Simulation summary

a mean-field microkinetic model on RPBE//rev-vdW-DF2 (worse than guessing on published processes) gives the Rh(C2H4)2(acac)/purge/Al(CH3)3/purge cycle for thermal ALD of Rh on Rh(211) (doses: 10 Pa for 2 s then 100 Pa for 10 s, with 5 s purges, acac: acetylacetonate) (remark: this model missed its lab check; every site acts as a step edge in the model; the model has no sink for the precursor's carbon, so any that stays limits growth; saturation is unsure, as dense layers rebuild the surface; no growth of Rh, with solid RhAl favoured; that may be false, as this functional puts deposition too far uphill; not yet steady) a net Rh GPC at 400 °C of 0.00 atoms/nm².
r²SCAN predicts that As on Si's site next to interstitial F in alpha-quartz SiO2 (space group P3221) (charge 0, atom: As with 4 O at 1.71 to 1.76 Å and 1 F at 1.77 Å, part of the defect) has a ground-state q_Bader(As) of 2.88 e.
B2GP-PLYP-D3(BJ)//ωB97X-D3(BJ) predicts that the gas-phase dissociation Mo(OMe)3 → Mo(OMe)2 + OCH3 (remark: not checked against measurements; a ground state's spin is unsure) has a BDE at 0 K of 3.96 eV.
scalar-relativistic r2SCAN gives the Li + W system (two neutral atoms in free space) (lab energies for Li on stationary W, classical scattering off the repulsive wall of the lowest electronic state found) (remark: not checked against measurements) a nuclear stopping cross-section εn at an incident energy of 104 eV of 15.3 eV Å², a nuclear stopping cross-section εn at an incident energy of 311 eV of 24.8 eV Å², a nuclear stopping cross-section εn at an incident energy of 1038 eV of 37.5 eV Å² and a nuclear stopping cross-section εn at an incident energy of 3113 eV of 47.7 eV Å².
DFT-LDA predicts that GaN in the flat-layer P6_3/mmc-type hexagonal structure (planarity imposed), 16.7% of cation sites occupied by La (film constrained in plane to the (0001) net of the wurtzite phase, equibiaxial strain -3%, alloy modeled by one Ga40La8N48 SQS) (remark: not checked against measurements) has a cell length a of 3.187 angstrom and a c-axis length of 6.156 angstrom.
PBEsol on rescaled r2SCAN geometries predicts that a free-standing 4 nm thick (111) film of Ir (space group Fm-3m) (thickness of 18 atomic planes) (remark: this method missed its lab check on elements' work functions) has a workfunction ϕ of 5.63 eV.
r²SCAN gives wurtzite GaN co-doped with Li (2.08% of cation sites) and Si (4.17% of cation sites) (fully relaxed, single Ga45Si2LiN48 SQS, single domain) (remark: not checked against measurements) an e33 of 0.74 C m⁻², an e31 of -0.41 C m⁻², an e15 of -0.28 C m⁻² and an e31,eff of a substrate-clamped thin film of -0.58 C m⁻².
r2SCAN + Boltzmann transport with a constant mean free path predicts that V2CAs MAX phase (geometry optimized at the r²SCAN level) (remark: this method missed its lab check) has an ordinary Hall coefficient R0 at 295 K in a weak field parallel to a (negative for electron-like carriers) of -0.818 ×10⁻¹⁰ m³/C, an ordinary part of the weak-field Hall coefficient at 295 K for H//c (RH < 0 if electron-like) of -2.93 ×10⁻¹⁰ m³/C and a 295 K ordinary Hall coeff. (low field, avg. over directions, − for electrons, + for holes) of -1.52 ×10⁻¹⁰ m³/C.
rev-vdW-DF2//r2SCAN+rVV10 gives bis(ethylcyclopentadienyl)ruthenium adsorbed on a full inhibitor layer of acetic acid (bound by AcOH + OH* → C2H3O2* + H2O; 4.5 per nm²), less one molecule per cell, on hydroxylated monoclinic ZrO2(-111) facet bearing 4.5 bridging OH groups per square nanometer (1.33 nm² periodic slab model) (remark: not checked against measurements) a non-dissociative adsorption energy (negative if bound) of -0.91 eV.
r²SCAN predicts that Ni at the Ru(0001)/TiN(111) coincidence interface with Ti-terminated TiN (solute at an Ru site, 1.2 Å from the interface plane, 1.01 nm² of interface per solute atom, matching 16:13 surface unit cells, rotated 13.9°, TiN at 0.3% and 0.3% strain) (remark: not checked against measurements; an idealized interface, with no sites tried inside the TiN) has a segregation energy ΔE_seg from a bulk Ru substitutional site (negative if bound) of -0.58 eV.
B2GP-PLYP-D3(BJ)//ωB97X-D3(BJ) predicts that the gas-phase dissociative ionization e⁻ + InMe2Br → InMeBr + CH3⁺ + 2 e⁻ (remark: not checked against measurements) has a 0 K thermochemical threshold energy of 12.34 eV.
r2SCAN+rVV10 gives W lattice-matched in-plane to an V(100) substrate an in-plane biaxial strain relative to the film's own bulk bcc (100) (positive = tensile) of -5.9 %.
r2SCAN+rVV10 gives monolayer MoS2 with 2.9 O per nm² adsorbed (in-plane supercell area: 1.40 nm2) (remark: this coverage is unstable against its neighbours, or a lower structure was missed) a number of cleaved back bonds in the supercell of 0.0.
r2SCAN+rVV10 on rev-vdW-DF2 geometries gives an ordered monolayer of C6H6O (R-OH → RO* + H*, R = phenyl, H* on a surface anion) on pristine (0001) face of the α polymorph of Al2O3 (Γ = 2.56 molecules nm⁻², 1/cell) (remark: not checked against measurements) a per-molecule reaction energy ΔEr (from the uncoated surface and gaseous reactant, ΔEr < 0 favorable) of -2.34 eV.
r²SCAN predicts that an In atom (neighbours O at 2.08, 2.15, 2.17, 2.22, 2.31 and 2.32 Å; nearest metal Zn at 3.23 Å; 2.85 Å from the defect) at interstitial H (charge +1; as a hydroxyl; nearest metals Zn at 2.6 Å, In at 2.7 Å, In at 2.8 Å, Ga at 3.2 Å and Ga at 3.2 Å) in low-density amorphous InGaZnO4 (5.53 g/cm³) (remark: not checked against measurements; a learned potential made the glass; includes a lasting rearrangement of the glass; without the cell's charged background, about 0.2 eV higher per unit of positive charge; with the core hole its sign may differ) has an initial-state ΔBE(In 1s) vs. the In mean in the defect-free film of 0.08 eV and an In 1s binding energy shift in the initial-state approximation, relative to the same atom without the defect of 0.47 eV.
r2SCAN+rVV10 gives a C atom (bonded to H and 2 C) of intact adsorbed Pt(MeCp)Me3 on Ru(0001), with a quarter layer of O in hcp hollows (2×2) (coverage 0.99 per nm²) (remark: partly dissociated, with a bond stretched by over 18%) a C–H bond length of 1.08 angstrom, a minimum C–C bond length of 1.36 angstrom, a longest C–C bond of 1.46 angstrom and a height above the topmost non-hydrogen atom of the adsorbate-free surface of 1.6 angstrom.